{"formula": "Ti6GeSb", "sg": "C2/m", "case": "2 + 2 superlattice", "xc": "r²SCAN", "mean distance from Sb to its 12 nearest neighbours [Å]": 2.902, "mean distance from Ge to its 12 nearest neighbours [Å]": 2.856}